According to HSE06+D3, platinum disulphide (PtS2) (space group R-3m, no. 166) has a calculated energy band gap of 1.45 eV. In the lab, PtS2 (P-3m1) shows a band gap of 0.95 eV (layer-type structure).
At the DFT-HSE06 level, TlCuCdSiS4 (space group P31) shows a calculated energy band gap of 2.80 eV.
According to r²SCAN+rVV10, La16As2O16Te3Se2 (space group C2/m, no. 12) has a calculated energy band gap of 0.29 eV.
According to DFT-r2SCAN, moganite (silicon(IV) oxide) has a calculated energy band gap of 6.59 eV. Experimentally, SiO2 (phase not stated) has a band gap of 9.0 eV (300 K).
At the DD-RSH-CAM with spin-orbit coupling level, AgMgBeAlTe4 (space group I-4, no. 82) shows a calculated energy band gap of 2.85 eV.
At the DFT-HSE06 level, Cs2HgCd4SnSe8 (space group C2/c, no. 15) shows a calculated energy band gap of 1.71 eV.
According to DFT-HSE06, AcCdPO (space group R-3m, no. 166) has a calculated energy band gap of 1.07 eV.
At the DD-r²SCANH with spin-orbit coupling level, magnesium telluride (MgTe) (space group F-43m, no. 216) shows a calculated energy band gap of 3.86 eV. In the lab, MgTe (F-43m) shows a band gap of 3.4 eV (zincblende, direct, low temperature).
According to DFT-HSE06, InTeSe (space group P2_1/c, no. 14) has a calculated energy band gap of 1.35 eV.
According to DFT-HSE06, AgCu2VSe4 (space group P-42m, no. 111) has a calculated energy band gap of 1.62 eV.
According to G0W0 with spin-orbit coupling, Cd2InAsS2 (space group Imm2, no. 44) has a calculated energy band gap of 1.33 eV.
According to DFT-r2SCAN, Ca2TaN3 (space group Cmc2_1, no. 36) has a calculated energy band gap of 3.38 eV.
According to DFT-HSE06, CuBe18BSe20 (space group I-42m, no. 121) has a calculated energy band gap of 3.01 eV.
According to DFT-r2SCAN, Ru3Ge4As3 (space group Im-3m) has a calculated energy band gap of 0.00 eV.
According to DFT-HSE06, dialuminum trisulfide (Al2S3) (space group I4_1/amd, no. 141) has a calculated energy band gap of 2.59 eV. Experiment gives Al2S3 (P61) a band gap of 4.1 eV.
According to DFT-HSE06, MgBe5N4 (space group P2/m, no. 10) has a calculated energy band gap of 4.63 eV.